[PBE+D3(BJ)] InB7N8 (space group Cmm2, No. 35): volumetric mass density = 3.193 g/cm^3, nearest-neighbor distance averaged over all atoms = 1.492 Å, cell parameter a = 5.318 Å, b-axis lattice constant = 12.94 Å, c = 4.574 Å, mean In-site bond distance (CN = 3) = 1.871 Å
[PBE] CrScB4 (space group Pmmm, No. 47): volumetric mass density = 4.454 g/cm^3, nearest-neighbor distance averaged over all atoms = 1.937 Å, cell parameter a = 3.033 Å, b-axis lattice constant = 3.290 Å, c = 5.238 Å, mean Cr-site bond distance (CN = 12) = 2.380 Å